First-principles data

Q: What does r²SCAN give for an O vacancy (charge +1; the missing O was bonded to 1 Ga and 2 Zn; nearest metals Ga at 1.6 Å, Zn at 2.0 Å, Zn at 2.4 Å, Ga at 2.7 Å and Ga at 2.7 Å) in amorphous InGaZnO4 quenched at 270 K/ps (remark: not checked against measurements; a learned potential made the glass; this form is never the stable one in HSE06)?
A: The second-moment width √M2 of the full In, Ga and H ESR hyperfine envelope is 79.3 mT, the rms width of the whole ESR spectrum from In, Ga and H hyperfine coupling with the dominant nucleus omitted is 12.0 mT and the spin-density participation ratio normalised to a cell of about 170 atoms is 0.039.